Computed values

RuP6S2 (C2/m) was studied in r2SCAN meta-GGA, where its ρ_calc equals 3.60 g/cm^3, its energy above the convex hull of competing phases equals 86 meV per atom and its cohesive energy per atom equals 3.91 eV per atom.